Simulation summary

With optB88-vdW//rev-vdW-DF2, we obtain for W(C<sub>2</sub>H<sub>4</sub>)Br* → W(C<sub>2</sub>H<sub>4</sub>)* + Br* on W(110) (remark: this method puts whole depositions too far uphill) a reaction energy relative to isolated adsorbed species, without coadsorbate interactions of 0.36 eV.